Calculated properties

Crystal & Symmetry & Case & Functional & Remark & Result \\
\hline
BaScCuTe3 & Cmcm, orthorhombic & neutral Sc self-interstitial (Sc_i), 36 atoms per supercell & GGA-PBEsol & doubtful: the moment doesn't fit the electron count, so bands are partly filled on this k-mesh & total magnetization of the cell 1.175 μB; maximum local spin moment 0.352 μB \\
FeIr3 & Pm-3m & Pt substituting for Ir, 8.33% Pt & r²SCAN & doubtful & total magnetization of the cell 15.46 μB; maximum local spin moment 3.318 μB \\
ordered CdSe0.6Te0.4 & Cm, monoclinic & As substituting for Te (As_Te) (site 1 of 2), sublattice concentration 1/6 & r2SCAN+D4 & doubtful: the moment doesn't fit the electron count, so bands are partly filled on this k-mesh & total magnetization of the cell 0.556 μB; maximum local spin moment 0.097 μB \\
Mg4TiSiO8 & C2/m, monoclinic & Al substituting for Si (Al_Si), sublattice concentration 1/4 & r²SCAN & - & total magnetization of the cell 1 μB; maximum local spin moment 0.089 μB \\
Ca2CrTaO6 & C2/m, monoclinic & Pb substituting for Cr (Pb_Cr), sublattice concentration 1/4 & PBEsol+SOC & not the ground state; doubtful: the moment doesn't fit the electron count, so bands are partly filled on this k-mesh & total magnetization of the cell 9.101 μB; maximum local spin moment 2.717 μB; maximum absolute m_orb over all atomic sites 0.051 μB \\
YMnCo4 & F-43m, cubic & neutral Co monovacancy (V_Co), 24 atoms per supercell & GGA-PBEsol & doubtful & total magnetization of the cell 35.88 μB \\
LuSi2NbO8 & I-4, tetragonal & neutral Nb monovacancy (V_Nb), 48 atoms per supercell & DFT-LDA & - & total magnetization of the cell 5.001 μB; maximum local spin moment 0.422 μB \\
ZnIn2S2Se2 & P1, triclinic & P substituting for S (P_S) (site 2 of 2), sublattice concentration 1/10 & r²SCAN & - & total magnetization of the cell 1 μB; maximum local spin moment 0.470 μB \\